Calculated properties

one-shot HSE06 on r2SCAN+rVV10 orbitals and geometries predicts that an unsupported 8-cation-layer (010) slab cleaved from ferroelectric o-Hf0.5Zr0.5O2 (Pca21) (polar axis c, Hf and Zr in alternate planes, with 2 H2O taken up on each face per 27 Å² cell) (remark: not checked against measurements; sensitive to the arrangement of H) has a change in ionisation energy from the bare film (from the bulk band edge, mean of both faces) of -0.48 eV.